Simulation summary

| Compound | Symmetry | Theory | ¹¹⁹Sn isomer shift [mm/s] |
|---|---|---|---|
| BaRu4Sn6 | I-42m | r2SCAN+rVV10, calibrated | 1.97 |